First-principles data

## CuAl2O2S2 (Imma, orthorhombic), Cl_{S} center, substitution level 1/8
PET-OMat-S (machine-learned potential) results
substitutional energy: -0.81 eV

## ordered Mo0.5W0.5Se1.5Te0.5 (P3m1, trigonal), As_{Se} center (site 4 of 6), substitution level 1/18
PET-MAD-S 1.6 (machine-learned potential) results
remark: doubtful: it includes the strain energy of another functional's geometry
substitutional energy: 1.06 eV

## ordered RbCaAs0.5Sb0.5 (P4mm, tetragonal), Sr_{Rb} center (next to 4 As, 4 Ca, 4 Rb and 2 Sb), +1.5% biaxial strain in the (001) plane, 1/8 doping
PET-OMat-S (machine-learned potential) results
substitutional energy: 0.36 eV

## MgZn2O3 (Cm, monoclinic), La_{Mg} center (site 1 of 2), substitution level 1/6
r2SCAN results
remark: doubtful: it includes the strain energy of another functional's geometry
substitutional energy: 0.26 eV

## Mo2S3Se (P3m1), Cl substituting for S (site 1 of 3), 1 in 12
PET-OMAD-S+D3(BJ) (machine-learned potential) results
substitutional energy: 0.77 eV

## MgCdZnO3 (P1, triclinic), Br_{O} center (next to 1 Cd and 3 Mg), substitution level 1/12
PBEsol results
substitutional energy: 2.87 eV

## ordered Sn0.5Ge0.5 (R-3m, rhombohedral), Sb_{Sn} center, substitution level 1/14
BLYP results
remark: doubtful: it includes the strain energy of another functional's geometry
substitutional energy: -0.10 eV

## ordered W0.5Mo0.5STe (P3m1, trigonal), Bi_{W} center, substitution level 1/4
revTPSS results
remark: doubtful: it includes the strain energy of another functional's geometry
substitutional energy: 3.80 eV

## ordered MgZnSi0.5Ge0.5S4 (C2/m, monoclinic), In_{Zn} center, substitution level 1/4
r2SCAN results
substitutional energy: -0.21 eV

## Mg6S5Se (P3m1, trigonal), As_{Se} center, substitution level 1/4
SevenNet-l3i5+D3(BJ) (machine-learned potential) results
substitutional energy: 2.15 eV

## GaAlSb2 (R3m), Sn substituting for Al, 1 in 7
PBE results
remark: doubtful
substitutional energy: 0.62 eV

## NiZnAl4 (I422, tetragonal), Cu_{Ni} center, substitution level 1/4
PBEsol results
substitutional energy: 0.92 eV